DFT results

## hafnium zirconium oxide (HfZrO4) in Pc, complex formed by an aluminum dopant on a zirconium site and an oxygen-site vacancy (Al_Zr–V_O), polar orthorhombic phase, Hf and Zr in alternate (001) planes, charge +2, spin 1/2, on the O site with 2 Hf and 2 Zr at a mean 2.19 Å, about C1 symmetry, nucleus: O with 1 Al at 1.98 Å, 1 Zr at 2.04 Å and 1 Hf at 2.14 Å, 2.41 Å from the atom with the most spin
hybrid DFT (HSE06) results
l = 1 component of the spin population in the atom's PAW sphere: 0.127 electrons

## α-cristobalite SiO2(101) with 4.9 single silanols per nm², etch step (*O)3GeF + HCl(g) → (*O)2GeClF + *OH (HCl breaking the Ge-O back bond; Ge in place of the reacting Si atom), 1.63 nm² cell
r2SCAN+rVV10 results
vacuum-referenced highest occupied eigenvalue of the slab prior to the step: -8.28 eV
vacuum-aligned LUMO level of the starting slab: -1.99 eV
outward dipole moment of the cell at the TS relative to the unreacted surface: -0.19 e Å

## an antiparallel bilayer of HfSe2 sliding from AbC AcB to AbC BaC stacking, sites lettered from the bottom, anions in capitals
DFT-LDA results
remark: not checked against measurements; the LDA lacks long-range dispersion
interlayer binding energy: 11.67 meV/Å²

## formation of [Si(C2H3O2)2(OH)3]⁻ and H2O from [Si(C2H3O2)(OH)4]⁻ and C2H4O2 in aqueous media, ligand, in any protonation state: acetate
LC-ωPBE-D3(BJ)/SMD//B3LYP-D4 with no outer waters results
remark: not checked against measurements, and ωB97M-V/SMD's mean absolute error on binding constants is 8.1 log units
logarithmic equilibrium constant log K at 25 °C: 1.3

## amorphous In-Ga-Zn-O (In:Ga:Zn = 2:1:3), H atom (neighbours Zn at 1.61 Å (which has 3 O), Zn at 1.86 Å (4 O), Zn at 2.12 Å (4 O); nearest O at 2.37 and 2.40 Å) at interstitial H (charge -1; as H on metal; nearest metals Zn at 1.6 Å, Zn at 1.9 Å, Zn at 2.1 Å, Zn at 2.3 Å and Zn at 3.0 Å)
HSE06 on r2SCAN geometries results
remark: such values missed their lab check, which had only other elements; a learned potential made the glass; usually not the lowest form at this charge
NQCC C_Q for ²H: 0.051 MHz
electric field gradient asymmetry parameter: 0.46

## NH2* on Rh(211), A = 1.07 nm²
rev-vdW-DF2 results
average formation energy per adsorbate with respect to NH3 and H2 gases, 0.9 adsorbates/nm²: -0.99 eV
average formation energy per adsorbate with respect to NH3 and H2 gases, 3.7 adsorbates/nm²: -0.82 eV
average formation energy per adsorbate with respect to NH3 and H2 gases, 5.6 adsorbates/nm²: -0.67 eV
average formation energy per adsorbate with respect to NH3 and H2 gases, 7.5 adsorbates/nm²: -0.54 eV
average formation energy per adsorbate with respect to NH3 and H2 gases, 9.4 adsorbates/nm²: -0.39 eV
average formation energy per adsorbate with respect to NH3 and H2 gases, 11.2 adsorbates/nm²: -0.22 eV

## amorphous In-Ga-Zn-O (In:Ga:Zn = 3:1:2), Ga atom (with a share of the trapped electrons; neighbours O at 1.82, 1.94 and 1.96 Å; nearest metal Zn at 2.42 Å; 1.76 Å from the defect) at an O vacancy (charge 0; the missing O was bonded to 1 In, 1 Ga and 2 Zn; nearest metals Ga at 1.8 Å, Zn at 1.9 Å, Zn at 2.4 Å, In at 2.5 Å and In at 3.4 Å)
r2SCAN ΔSCF results
remark: not checked against measurements; a learned potential made the glass
Ga 2p BE shift vs. mean Ga BE of the defect-free film: -0.56 eV

## ScAl in Pm-3m, O migration by the interstitial mechanism, under 1 bar each of H2O and H2, as if the solution stayed dilute and no compound formed
r2SCAN + harmonic transition-state theory results
remark: not checked against measurements; beyond the dilute limit, so only a formal value
log10 permeability in atoms/(m·s) at 100 °C: 24.9
log10 permeability in atoms/(m·s) at 400 °C: 23.0
log10 permeability in atoms/(m·s) at 800 °C: 22.3